Simulation summary

compound & system & functional & remark & excess normal force per unit width per face along the 5.09 Å cell edge (positive in tension) [N/m] & excess stress per surface transverse to the 5.09 Å cell edge (positive values tensile) [N/m] & magnitude of the shear component of the excess stress per face along the 5.09 Å axis [N/m] \\
\hline
free-standing slab model of the (101) surface of polar orthorhombic Pmn2_1 HfO$_{2}$ containing 2 cation layers & surfaces labeled by the direction of P in the as-cut film, nothing adsorbed, axes of the 3.4 × 5.1 × 3.8 Å cell & r2SCAN+rVV10 & not checked against measurements; the film left that phase as it relaxed, and what it became depends on the search & 1.06 & 1.23 & 5.13 \\